DFT results

Si4 Ti1 W2 Zr3 (Amm2, no. 38) was studied in r2SCAN+rVV10, where its density of electronic states g(E) within roughly 0.4 eV on either side of the Fermi level equals 0.368 states/eV per atom. Within PET-OMat-S (machine-learned potential), a (110)-oriented Mg5 Ni1 surface (P4/mmm, no. 123) (8.8 Å film) is found to have a surface energy of 0.79 J m⁻². A neutral missing Mg atom (VMg) (site 1 of 2) in Hf2 Mg3 N6 Ta1 (C2/m, no. 12) (36-atom cell) was studied in r2SCAN+rVV10, where its density of electronic states g(E) within roughly 0.4 eV on either side of the Fermi level equals 0.100 states/eV per atom. A neutral Al-on-As antisite (AlAs) (site 1 of 5) in Al3 As5 Ga3 N1 (Pm, no. 6) (24-atom cell, from the pure elements) was studied in GGA-PBEsol, where its formation enthalpy equals 2.91 eV. Ag1 Rh2 Sn4 (R-3m, no. 166) was studied in GGA-PBEsol, where its elastic modulus C33 equals 178.1 GPa, its elastic modulus C44 equals 44.25 GPa, its Poisson's ratio (Hill) equals 0.353, its longitudinal sound speed in the polycrystalline material equals 4.062 km s⁻¹, its transverse acoustic velocity vT in polycrystalline form equals 1.939 km s⁻¹ and its θD^el equals 236.2 K. The (11-20) surface of CuGeAsSe (R3m) (3.9 Å film) was studied in vdW-DF2, where its E_vac − E_CBM equals 4.31 eV. Within AM05, ordered Ga0.4Al0.6P (R3m, no. 160) is found to have a calculated maximum gap around the Fermi energy of 1.500 eV and a calculated gap between the highest occupied and lowest unoccupied levels of 1.500 eV. A neutral missing P atom (VP) (site 1 of 6) in As2 Ga3 In5 P6 (Pm, no. 6) (32-atom cell, from the pure elements) was studied in r²SCAN, where its formation enthalpy equals 2.42 eV. Within r²SCAN, Cu replacing Mn (CuMn) in Al2 Mn1 Ti1 (P4/mmm, no. 123) (1 in 8) is found to have a density of electronic states g(E) within roughly 0.4 eV on either side of the Fermi level of 0.628 states/eV per atom, a degree of spin polarisation around EF of -22.49 %, a net magnetic moment of the simulation cell (spin only) of 21.38 Bohr magnetons and a largest atomic spin magnetic moment of 3.256 Bohr magnetons. Within r²SCAN, a neutral missing Ge atom (VGe) in Cu3 Ge1 Mg2 (R-3m, no. 166) (24-atom cell, from the pure elements) is found to have a formation enthalpy of 1.55 eV. Zn replacing Al (ZnAl) (4-fold site) in Al3 Cu4 Ga1 Y2 (C222, no. 21) (1 in 9) was studied in GGA-PBEsol, where its density of electronic states g(E) within roughly 0.4 eV on either side of the Fermi level equals 0.506 states/eV per atom. A neutral missing S atom (VS) (site 5 of 5) in Hf2 S10 Sn3 (P-3m1, no. 164) (45-atom cell) was studied in HSE06+D3(BJ), where its calculated maximum gap around the Fermi energy equals 1.351 eV and its calculated gap between the highest occupied and lowest unoccupied levels equals 1.351 eV. An ultrathin sheet of Pt1 S4 V1 (C2/m, no. 12) (2 layers) was studied in DFT-LDA, where its density of electronic states g(E) within roughly 0.2 eV on either side of the Fermi level equals 0.436 states/eV per atom, its degree of spin polarisation around EF equals 12.55 % and its largest atomic spin magnetic moment equals 0.714 Bohr magnetons. Ba3ZnNi2O6 (C2) was studied in r²SCAN, where its formation energy equals -2.04 eV per atom. Within vdW-DF2, a neutral missing H atom (VH) in H1 Na3 Te1 (Pm-3m, no. 221) (40-atom cell) is found to have a net magnetic moment of the simulation cell (spin only) of 1 Bohr magnetons and a largest atomic spin magnetic moment of 0.114 Bohr magnetons. The (001) surface of Fe5Co6Ga (Immm) (17.9 Å film) was studied in SevenNet-l3i5 (machine-learned potential), where its surface energy equals 2.27 J m⁻².